DFT results

According to r²SCAN, Al1 Si1 Sr1 Zn2 [Imm2, #44] has an elastic constant (C11) of 132 GPa, an elastic constant (C12) of 36.7 GPa, an elastic constant (C13) of 38.2 GPa, an elastic constant (C22) of 119 GPa, an elastic constant (C23) of 31.4 GPa and an elastic constant (C33) of 142 GPa.

At the r²SCAN level, Sc3 Se2 Te1 [Immm, #71] shows an elastic constant (C44) of 24.2 GPa, an elastic constant (C55) of 79.0 GPa and an elastic constant (C66) of 23.3 GPa.

According to r²SCAN+rVV10, Ge2Se3S [Cm] (remark: elastically unstable) has an elastic constant (C11) of 24.2 GPa, an elastic constant (C12) of 4.0 GPa, an elastic constant (C13) of 0.9 GPa, an elastic constant (C22) of 110 GPa, an elastic constant (C23) of 0.3 GPa and an elastic constant (C33) of 23.5 GPa.

According to r²SCAN, Nb1 Ti1 V1 [P4/nmm, #129] has an elastic constant (C11) of 203 GPa, an elastic constant (C12) of 85.2 GPa, an elastic constant (C13) of 93.1 GPa, an elastic constant (C33) of 200 GPa, an elastic constant (C44) of 19.2 GPa and an elastic constant (C66) of 47.4 GPa.

At the r²SCAN+rVV10 level, Nb2 Te6 W1 [C2/m, #12] shows an elastic constant (C46) of 10.6 GPa.

At the r²SCAN+U+rVV10 level, H2 O3 V1 [C2/c, #15] shows an elastic constant (C46) of 8.0 GPa.

According to r²SCAN, B4 Ni2 Ti1 [Immm, #71] has an elastic constant (C11) of 550 GPa, an elastic constant (C12) of 145 GPa, an elastic constant (C13) of 126 GPa, an elastic constant (C22) of 436 GPa, an elastic constant (C23) of 130 GPa and an elastic constant (C33) of 609 GPa.

At the r²SCAN+U level, Co1 F6 Na1 Rb2 [Immm, #71] shows an elastic constant (C44) of 27.8 GPa, an elastic constant (C55) of 26.5 GPa and an elastic constant (C66) of 10.2 GPa.